[GGA-PBEsol] InGaWO6 [P-421m]: lowest q = 0 optical phonon frequency ν_opt (minus sign if imaginary) = 56.80 cm^-1
[optPBE-vdW] Ge₇C [Imm2], Va_Ge (q = 0) (site 1 of 7), 32-atom supercell, Ge-rich conditions (remark: doubtful: it includes the strain energy of another functional's geometry): formation energy E_f = 1.23 eV
[HSE12s] Y₂RuCo intermetallic [Fm-3m], (1 1 0) slab, 11.8 Å slab: net magnetization = 0.42 μB/atom
[BEEF-vdW] Mo₂P₃As [Cm]: electronic density of states near the Fermi level (within about 0.2 eV) = 0.172 states/eV per atom